gas-phase WH3Cl3···BH3 adduct formed prior to ligand exchange to WH4Cl2 and BH2Cl, spin singlet by ωB97X-D3(BJ) → bond order (Mayer) of the additional H···B bonding interaction between the reactants 0.54, net Hirshfeld charge on the first reactant moiety -0.04 e